DFT results

| Formula | Space group | System | Method | Remark | Principal ¹¹⁵In hyperfine value (smallest in size) [MHz] | Principal ¹¹⁵In hyperfine value (middle in size) [MHz] | Principal ¹¹⁵In hyperfine value (largest in size) [MHz] |
|---|---|---|---|---|---|---|---|
| cubic In₂O₃ | - | oxygen–indium divacancy (V_{O}–V_{In}), charge 0, spin 1/2, on the In site with 6 O at a mean 2.19 Å, about C1 symmetry, nucleus: In with 6 O at 2.13 to 2.24 Å, 4.74 Å from the atom with the most spin | DFT-HSE06 | this charge is never the stable one; the isotropic part lacks core polarization | -21.8 | -26.5 | -26.8 |
| InGaZnO4 | P2/m | Sn on In's site next to a vacancy of In, Ga and Zn ordered in rows, charge -1, spin 1/2, on the In site with 6 O at a mean 2.19 Å and the In site with 6 O at a mean 2.19 Å, about C1 symmetry, nucleus: In with 6 O at 2.09 to 2.27 Å, 2.23 Å from the atom with the most spin | DFT-HSE06 | the isotropic part lacks core polarization | -73.0 | -74.0 | -79.9 |